DFT results

BEEF-vdW gives YPt2Li [#139] a density of states within about 0.2 eV of the Fermi level of 0.367 states/eV per atom and a mean Fermi velocity of 6.739 10⁵ m/s.
WC gives La2CuZn [#25] a density of states within about 0.2 eV of the Fermi level of 0.761 states/eV per atom and a mean Fermi velocity of 3.683 10⁵ m/s.
MGGAC gives SbAl3BAs5 [R3m] a density of states within about 0.2 eV of the Fermi level of 0.322 states/eV per atom.
HSE12 gives Sn2Si2CGe3 [Amm2] (at 8 GPa) a density of states within about 0.2 eV of the Fermi level of 0.059 states/eV per atom.
r²SCAN gives LuZrPSe [#160] a density of states within about 0.2 eV of the Fermi level of 0.281 states/eV per atom, a mean Fermi velocity of 3.390 10⁵ m/s, a Drude plasma energy (mean over directions) of 2.184 eV, a Drude plasma energy (in the basal plane) of 2.461 eV, a Drude plasma energy (along c) of 1.482 eV and a resistivity times mean free path, ρλ (mean over directions) of 45.47 10⁻¹⁶ Ω m².
r²SCAN+rVV10 predicts that Mo2PtNi [Cmmm] has a density of states within about 0.2 eV of the Fermi level of 0.834 states/eV per atom and a mean Fermi velocity of 3.635 10⁵ m/s.
optPBE-vdW gives Ba4NiZn [P4/mmm] a density of states within about 0.2 eV of the Fermi level of 1.053 states/eV per atom.
r²SCAN gives TiSTe [P-3m1] (-1.5% biaxial strain in the (0001) plane) a density of states within about 0.2 eV of the Fermi level of 0.418 states/eV per atom.
r²SCAN gives CaCuP [#194] a density of states within about 0.2 eV of the Fermi level of 0.106 states/eV per atom.
HISS predicts that V3Mo3Sb2 [#155] has a density of states within about 0.2 eV of the Fermi level of 0.485 states/eV per atom.
PBEsol predicts that PdMn7 [#225] (-3% biaxial strain in the (001) plane) (remark: doubtful) has a density of states within about 0.2 eV of the Fermi level of 1.194 states/eV per atom, a spin polarisation near the Fermi level of -0.11 %, a largest spin moment on one atom of 1.795 μB, an energy relative to the unstrained cell of -5.994 meV/atom and a mean in-plane stress, positive in tension of -14.55 GPa.
GAM predicts that Sc3MgGa2 [#123] (on the lattice of Sc3ZnGa2) has a density of states within about 0.2 eV of the Fermi level of 0.603 states/eV per atom.
HISS gives Y2BiO2 [I4/mmm] (+1.5% uniaxial strain along [100]) a density of states within about 0.2 eV of the Fermi level of 0.098 states/eV per atom and a uniaxial stress, positive in tension of 1.461 GPa.
PBEsol gives Pd4AuSn [C2/m] (+0.75% uniaxial strain along [001]) a density of states within about 0.2 eV of the Fermi level of 0.422 states/eV per atom, an energy relative to the unstrained cell of 0.339 meV/atom and a uniaxial stress, positive in tension of 0.855 GPa.
PBEsol gives WPt2 [#139] (on the lattice of TaPt2) a density of states within about 0.2 eV of the Fermi level of 0.611 states/eV per atom and a mean Fermi velocity of 2.192 10⁵ m/s.
r²SCAN gives Mg2Pb3 [#166] (remark: doubtful) a density of states within about 0.2 eV of the Fermi level of 0.473 states/eV per atom.
HSE06 predicts that La2AsSe [P4/mmm] has a density of states within about 0.2 eV of the Fermi level of 0.300 states/eV per atom and a mean Fermi velocity of 8.295 10⁵ m/s.
WC predicts that YHf2N3 [#164] (+2% uniaxial strain along [0001]) has a density of states within about 0.2 eV of the Fermi level of 0.263 states/eV per atom.
HSE06 predicts that ordered SrMg0.5Zn0.5 [#160] has a density of states within about 0.2 eV of the Fermi level of 0.853 states/eV per atom and a mean Fermi velocity of 4.471 10⁵ m/s.
HISS gives CaGa2Si2 [#194] (remark: doubtful) a density of states within about 0.2 eV of the Fermi level of 0.271 states/eV per atom.
HLE17 gives NbReS3Se [#156] a density of states within about 0.2 eV of the Fermi level of 0.773 states/eV per atom.
LDA gives CaPd2Ge2 [I4/mmm] a density of states within about 0.2 eV of the Fermi level of 0.516 states/eV per atom.
WC gives NbPdPt [I4mm] a density of states within about 0.2 eV of the Fermi level of 0.550 states/eV per atom and a mean Fermi velocity of 4.013 10⁵ m/s.
HSE06 predicts that AlLaRu2Ge2 [P4mm] has a density of states within about 0.2 eV of the Fermi level of 0.462 states/eV per atom.